First-principles data

compound  space group  system  functional  remark  result
wurtzite GaN  -  vacancy–Be complex (v_{Ga}–Be_{Ga}), most stable configuration of each charge state  HSE06  the pair may not be bound; not checked against measurements  formation enthalpy change ΔH_f of the defect (q = -3, E_F = E_VBM) at -1.5% hydrostatic volumetric strain -48 meV; formation enthalpy change ΔH_f of the defect (q = -3, E_F = E_VBM) at +1.5% hydrostatic volumetric strain 24 meV; E_form(ε_biax = -2%) − E_form(ε_biax = 0), (001) plane, q = -3, E_F = E_V -331 meV; E_form(ε_biax = +2%) − E_form(ε_biax = 0), (001) plane, q = -3, E_F = E_V -298 meV; formation energy at -1% strain under [100] uniaxial stress relative to the unstrained crystal, charge state -3, energetically most favourable orientation, Fermi level at the valence band maximum -171 meV; formation energy at +1% strain under [100] uniaxial stress relative to the unstrained crystal, charge state -3, energetically most favourable orientation, Fermi level at the valence band maximum -92 meV
monoclinic HfO2  -  F–La complex (F_{i}–La_{Hf}), most stable configuration of each charge state  HSE06  not checked against measurements  formation enthalpy change ΔH_f of the defect (q = -2, E_F = E_VBM) at -1.5% hydrostatic volumetric strain 350 meV; formation enthalpy change ΔH_f of the defect (q = -2, E_F = E_VBM) at +1.5% hydrostatic volumetric strain -307 meV; E_form(ε_biax = -2%) − E_form(ε_biax = 0), (001) plane, q = -2, E_F = E_V 610 meV; E_form(ε_biax = +2%) − E_form(ε_biax = 0), (001) plane, q = -2, E_F = E_V -501 meV; formation energy relative to the unstrained crystal at -1% strain under [100] uniaxial stress, charge -2, Fermi energy at the valence band edge 127 meV; formation energy relative to the unstrained crystal at +1% strain under [100] uniaxial stress, charge -2, Fermi energy at the valence band edge -124 meV
sapphire (Al2O3)  -  Mg–Ca complex (Mg_{Al}–Ca_{Al}), most stable configuration of each charge state  HSE06  the supercell may bias an open shell's anisotropy; not checked against measurements  formation enthalpy change ΔH_f of the defect (q = -1, E_F = E_VBM) at -1.5% hydrostatic volumetric strain 400 meV; formation enthalpy change ΔH_f of the defect (q = -1, E_F = E_VBM) at +1.5% hydrostatic volumetric strain -397 meV; E_form(ε_biax = -2%) − E_form(ε_biax = 0), (001) plane, q = -1, E_F = E_V 880 meV; E_form(ε_biax = +2%) − E_form(ε_biax = 0), (001) plane, q = -1, E_F = E_V -1098 meV; formation energy at -1% strain under [100] uniaxial stress relative to the unstrained crystal, charge state -1, energetically most favourable orientation, Fermi level at the valence band maximum 120 meV; formation energy at +1% strain under [100] uniaxial stress relative to the unstrained crystal, charge state -1, energetically most favourable orientation, Fermi level at the valence band maximum -240 meV
4H-SiC  P63mc  B on C's site next to Cl on C's site, in its lowest form at each charge  HSE06  not checked against measurements  formation enthalpy change ΔH_f of the defect (q = +1, E_F = E_VBM) at -1.5% hydrostatic volumetric strain 347 meV; formation enthalpy change ΔH_f of the defect (q = +1, E_F = E_VBM) at +1.5% hydrostatic volumetric strain -343 meV; E_form(ε_biax = -2%) − E_form(ε_biax = 0), (001) plane, q = +1, E_F = E_V 892 meV; E_form(ε_biax = +2%) − E_form(ε_biax = 0), (001) plane, q = +1, E_F = E_V -737 meV; formation energy at -1% strain under [100] uniaxial stress relative to the unstrained crystal, charge state +1, energetically most favourable orientation, Fermi level at the valence band maximum 224 meV; formation energy at +1% strain under [100] uniaxial stress relative to the unstrained crystal, charge state +1, energetically most favourable orientation, Fermi level at the valence band maximum -132 meV